DFT (r2SCAN) run on LiGd2RhO6 (P21/c), gadolinium-155 Mössbauer spectra finished: δ(Gd) relative to the SmPd3 source = 0.52 mm/s, electric quadrupole interaction parameter eQV_zz for gadolinium = -5.75 mm/s, main component Vzz of the EFG tensor at Gd = -13.1 ×10²¹ V/m², EFG asymmetry parameter η at the Gd site = 0.40
DFT (r2SCAN) run on LiGd2OsO6 (P21/c), gadolinium-155 Mössbauer spectra finished: δ(Gd) relative to the SmPd3 source = 0.56 mm/s, electric quadrupole interaction parameter eQV_zz for gadolinium = -6.29 mm/s, main component Vzz of the EFG tensor at Gd = -14.3 ×10²¹ V/m²
DFT (r2SCAN) run on LaGdCu2O2Te2 (P4mm), gadolinium-155 Mössbauer spectra finished: δ(Gd) relative to the SmPd3 source = 0.57 mm/s, electric quadrupole interaction parameter eQV_zz for gadolinium = 8.43 mm/s, main component Vzz of the EFG tensor at Gd = 19.2 ×10²¹ V/m², EFG asymmetry parameter η at the Gd site = 0.00
DFT (r2SCAN) run on Gd(OH)S (P21/m), gadolinium-155 Mössbauer spectra finished: δ(Gd) relative to the SmPd3 source = 0.53 mm/s, electric quadrupole interaction parameter eQV_zz for gadolinium = 2.76 mm/s, main component Vzz of the EFG tensor at Gd = 6.27 ×10²¹ V/m², EFG asymmetry parameter η at the Gd site = 0.62
r2SCAN+rVV10 run on GdErH2Br4 (P-6m2), gadolinium-155 Mössbauer spectra finished: δ(Gd) relative to the SmPd3 source = 0.59 mm/s, electric quadrupole interaction parameter eQV_zz for gadolinium = 4.11 mm/s, main component Vzz of the EFG tensor at Gd = 9.34 ×10²¹ V/m², EFG asymmetry parameter η at the Gd site = 0.00
DFT (r2SCAN) run on GdPd2Si (Pnma), gadolinium-155 Mössbauer spectra finished: δ(Gd) relative to the SmPd3 source = 0.34 mm/s, electric quadrupole interaction parameter eQV_zz for gadolinium = 4.02 mm/s, main component Vzz of the EFG tensor at Gd = 9.12 ×10²¹ V/m², EFG asymmetry parameter η at the Gd site = 0.56
DFT (r2SCAN) run on GdMgB5O10 (P21/c), gadolinium-155 Mössbauer spectra finished: δ(Gd) relative to the SmPd3 source = 0.62 mm/s, electric quadrupole interaction parameter eQV_zz for gadolinium = -9.46 mm/s, main component Vzz of the EFG tensor at Gd = -21.5 ×10²¹ V/m², EFG asymmetry parameter η at the Gd site = 0.43
DFT (r2SCAN) run on LaGdO2Te (I4mm), gadolinium-155 Mössbauer spectra finished: δ(Gd) relative to the SmPd3 source = 0.54 mm/s, electric quadrupole interaction parameter eQV_zz for gadolinium = 7.89 mm/s, main component Vzz of the EFG tensor at Gd = 17.9 ×10²¹ V/m², EFG asymmetry parameter η at the Gd site = 0.00
r2SCAN+rVV10 run on Cs2KGdAt6 (Fm-3m), 155Gd Mössbauer spectrum finished: δ(Gd) relative to the SmPd3 source = 0.52 mm/s, electric quadrupole interaction parameter eQV_zz for gadolinium = 0.00 mm/s
DFT (r2SCAN) run on Gd2AuAl6Si4 (R-3m), 155Gd Mössbauer spectrum finished: δ(Gd) relative to the SmPd3 source = 0.56 mm/s, electric quadrupole interaction parameter eQV_zz for gadolinium = 0.06 mm/s, main component Vzz of the EFG tensor at Gd = 0.134 ×10²¹ V/m², EFG asymmetry parameter η at the Gd site = 0.00
DFT (r2SCAN) run on Gd2Pd2In (P4/mbm), gadolinium-155 Mössbauer spectra finished: δ(Gd) relative to the SmPd3 source = 0.26 mm/s, electric quadrupole interaction parameter eQV_zz for gadolinium = 2.70 mm/s, main component Vzz of the EFG tensor at Gd = 6.13 ×10²¹ V/m², EFG asymmetry parameter η at the Gd site = 0.03
DFT (r2SCAN) run on Gd3FeGaS7 (P63), gadolinium-155 Mössbauer spectra finished: δ(Gd) relative to the SmPd3 source = 0.58 mm/s
DFT (r2SCAN) run on NaGd(SeO4)2 (P-1), gadolinium-155 Mössbauer spectra finished: δ(Gd) relative to the SmPd3 source = 0.63 mm/s, electric quadrupole interaction parameter eQV_zz for gadolinium = 6.67 mm/s, main component Vzz of the EFG tensor at Gd = 15.2 ×10²¹ V/m², EFG asymmetry parameter η at the Gd site = 0.65
r2SCAN+rVV10 run on Fr2LiGdBr6 (Fm-3m), 155Gd Mössbauer spectrum finished: δ(Gd) relative to the SmPd3 source = 0.52 mm/s, electric quadrupole interaction parameter eQV_zz for gadolinium = 0.00 mm/s
DFT (r2SCAN) run on Li4GdBiO6 (C2), gadolinium-155 Mössbauer spectra finished: δ(Gd) relative to the SmPd3 source = 0.43 mm/s, electric quadrupole interaction parameter eQV_zz for gadolinium = 5.26 mm/s, main component Vzz of the EFG tensor at Gd = 11.9 ×10²¹ V/m², EFG asymmetry parameter η at the Gd site = 0.26
DFT (r2SCAN) run on GdNi4P2 (P42/mnm), gadolinium-155 Mössbauer spectra finished: δ(Gd) relative to the SmPd3 source = 0.50 mm/s, electric quadrupole interaction parameter eQV_zz for gadolinium = -3.12 mm/s, main component Vzz of the EFG tensor at Gd = -7.09 ×10²¹ V/m², EFG asymmetry parameter η at the Gd site = 0.07